First-principles data

## La2AlCd (space group P4/mmm)
DFT (LDA) results
density of states within about 0.2 eV of the Fermi level: 0.826 states/eV per atom
mean Fermi velocity: 3.302 10⁵ m/s